Simulation summary

| Crystal | Space group | System | Theory | Remark | Result |
|---|---|---|---|---|---|
| Ti4CN2 | I4/mmm | on the lattice of Hf4CN2 | r²SCAN | - | D(E) averaged from about 0.2 eV below to about 0.2 eV above EF 0.732 states/eV per atom |
| Ge2Si3C3 | P3m1 | - | r2SCAN+SOC | - | D(E) averaged from about 0.2 eV below to about 0.2 eV above EF 0.206 states/eV per atom |
| CaCu4P2 | R-3m | - | DFT-LDA | - | D(E) averaged from about 0.2 eV below to about 0.2 eV above EF 0.208 states/eV per atom |
| Ti2MoGe2Si4 | C222 | - | r²SCAN | - | D(E) averaged from about 0.2 eV below to about 0.2 eV above EF 0.283 states/eV per atom |
| GaAlNP | P2221 | - | WC | - | D(E) averaged from about 0.2 eV below to about 0.2 eV above EF 0.079 states/eV per atom |
| RuAl7 | P2/m | - | HSEsol+SOC | - | D(E) averaged from about 0.2 eV below to about 0.2 eV above EF 0.341 states/eV per atom |
| Sc3RuAg2 | P4/mmm | -1% uniaxial strain along [001] | vdW-DF3-opt2 | - | D(E) averaged from about 0.2 eV below to about 0.2 eV above EF 0.666 states/eV per atom; strain energy Es 0.400 meV atom⁻¹; uniaxial stress (+ tensile, − compressive) -0.853 GPa |
| SrMgCuSi2 | I-4m2 | - | GGA-PBEsol | - | D(E) averaged from about 0.2 eV below to about 0.2 eV above EF 0.236 states/eV per atom; isotropic shear modulus μ (Hill approximation) 50.48 GPa; Young's modulus E in the Hill approximation 122.2 GPa; elastic modulus C11 123.7 GPa; elastic modulus C12 40.54 GPa; elastic modulus C13 40.69 GPa |
| V5RhZn2 | P-4m2 | - | GGA-PBEsol | - | D(E) averaged from about 0.2 eV below to about 0.2 eV above EF 1.200 states/eV per atom; isotropic shear modulus μ (Hill approximation) 78.82 GPa; Young's modulus E in the Hill approximation 208.6 GPa; elastic modulus C11 331.5 GPa; elastic modulus C12 126.0 GPa; elastic modulus C13 121.6 GPa |
| rock-salt zirconium carbide | - | - | DFT-LDA | - | D(E) averaged from about 0.2 eV below to about 0.2 eV above EF 0.151 states/eV per atom; mean Fermi velocity ⟨vF⟩ 5.625 10⁵ m/s; Drude plasma energy ħω_p averaged over directions 3.220 eV; ρ0λ averaged over transport directions 30.49 10⁻¹⁶ Ω m² |
| YCuPdIn | F-43m | - | r²SCAN | - | D(E) averaged from about 0.2 eV below to about 0.2 eV above EF 0.546 states/eV per atom; mean Fermi velocity ⟨vF⟩ 5.874 10⁵ m/s; Drude plasma energy ħω_p averaged over directions 5.345 eV; ρ0λ averaged over transport directions 11.09 10⁻¹⁶ Ω m² |
| LaCo2B2 | I4/mmm | -3% biaxial strain in the (001) plane, other dimensions held | GGA-PBEsol | - | D(E) averaged from about 0.2 eV below to about 0.2 eV above EF 0.449 states/eV per atom; Drude plasma energy ħω_p averaged over directions 4.142 eV; bare in-plane plasma frequency ωp,ab 3.754 eV; intraband plasma energy for polarisation parallel to the c axis 4.826 eV; ρ0λ averaged over transport directions 12.45 10⁻¹⁶ Ω m²; in-plane ρλ product 14.69 10⁻¹⁶ Ω m² |
| CaZrP2 | R-3m | - | DFT-LDA | - | D(E) averaged from about 0.2 eV below to about 0.2 eV above EF 0.164 states/eV per atom; mean Fermi velocity ⟨vF⟩ 6.277 10⁵ m/s |
| Nb4C2SeSTe2 | Cm | - | DFT-LDA | - | D(E) averaged from about 0.2 eV below to about 0.2 eV above EF 0.174 states/eV per atom |
| CoCu5 | P4/mmm | - | PBEsol+SOC | - | D(E) averaged from about 0.2 eV below to about 0.2 eV above EF 0.613 states/eV per atom; maximum local spin moment 1.637 μB; maximum absolute site-resolved orbital moment m_orb 0.098 μB |
| NbVSi | P4/nmm | - | OFR2 | - | D(E) averaged from about 0.2 eV below to about 0.2 eV above EF 0.525 states/eV per atom |
| Pt2CoAl3 | P4/mmm | - | HSE | - | D(E) averaged from about 0.2 eV below to about 0.2 eV above EF 0.224 states/eV per atom |
| AsTe3 | P4/mmm | - | DFT-LDA | - | D(E) averaged from about 0.2 eV below to about 0.2 eV above EF 0.506 states/eV per atom; mean Fermi velocity ⟨vF⟩ 13.00 10⁵ m/s |
| Nb2Cr | I4/mcm | - | GGA-PBEsol | - | D(E) averaged from about 0.2 eV below to about 0.2 eV above EF 1.294 states/eV per atom; isotropic shear modulus μ (Hill approximation) 29.71 GPa; Young's modulus E in the Hill approximation 84.71 GPa; elastic modulus C11 236.5 GPa; elastic modulus C12 181.2 GPa; elastic modulus C13 165.8 GPa |
| BaSrPt2Ge6 | Amm2 | -0.5% uniaxial strain along [001] | rev-vdW-DF2 | - | D(E) averaged from about 0.2 eV below to about 0.2 eV above EF 0.328 states/eV per atom; strain energy Es 0.133 meV atom⁻¹; uniaxial stress (+ tensile, − compressive) -0.453 GPa |
| Ta2WNb | F-43m | on the lattice of Ta2WMo | DFT-LDA | - | D(E) averaged from about 0.2 eV below to about 0.2 eV above EF 0.935 states/eV per atom; mean Fermi velocity ⟨vF⟩ 6.837 10⁵ m/s |
| WNiCu2 | P4mm | - | r2SCAN+rVV10 | - | D(E) averaged from about 0.2 eV below to about 0.2 eV above EF 0.590 states/eV per atom; mean Fermi velocity ⟨vF⟩ 4.383 10⁵ m/s |
| Sc2GeO | P63/mmc | - | MS-PBEl | - | D(E) averaged from about 0.2 eV below to about 0.2 eV above EF 0.470 states/eV per atom |
| NbTi3CN3 | P3m1 | - | GGA-PBEsol | doubtful: two programs disagree under PBEsol | D(E) averaged from about 0.2 eV below to about 0.2 eV above EF 0.759 states/eV per atom |
| L10 VIr | P4/mmm | +5.4% shear strain between [110] and [001] | TASK | - | D(E) averaged from about 0.2 eV below to about 0.2 eV above EF 1.010 states/eV per atom; mean Fermi velocity ⟨vF⟩ 4.615 10⁵ m/s |
| Nb4Mo3Pt | Pmmm | - | DFT-LDA | - | D(E) averaged from about 0.2 eV below to about 0.2 eV above EF 0.739 states/eV per atom |
| Ti2Au3 | P4/nmm | - | GGA-PBEsol | - | D(E) averaged from about 0.2 eV below to about 0.2 eV above EF 0.577 states/eV per atom; spin polarization ratio near the Fermi energy 17.68 %; isotropic shear modulus μ (Hill approximation) 58.13 GPa; Young's modulus E in the Hill approximation 156.6 GPa; elastic modulus C11 197.7 GPa; elastic modulus C12 171.9 GPa |
| Mn3Co4Sn | I4/mmm | - | r²SCAN | - | D(E) averaged from about 0.2 eV below to about 0.2 eV above EF 0.695 states/eV per atom; spin polarization ratio near the Fermi energy 64.96 %; maximum local spin moment 3.429 μB |
| Ti2GeO | R3m | - | r2SCAN+D3(BJ) | - | D(E) averaged from about 0.2 eV below to about 0.2 eV above EF 0.548 states/eV per atom; mean Fermi velocity ⟨vF⟩ 2.889 10⁵ m/s |
| Ba2Ag3Ga | Pmm2 | - | r²SCAN | - | D(E) averaged from about 0.2 eV below to about 0.2 eV above EF 0.613 states/eV per atom |
| V2Zn5In | C222 | - | HSE12s | - | D(E) averaged from about 0.2 eV below to about 0.2 eV above EF 0.291 states/eV per atom; spin polarization ratio near the Fermi energy -30.01 %; maximum local spin moment 2.831 μB |
| Hg2PdCu3 | P-3m1 | - | HSEsol+SOC | - | D(E) averaged from about 0.2 eV below to about 0.2 eV above EF 0.237 states/eV per atom |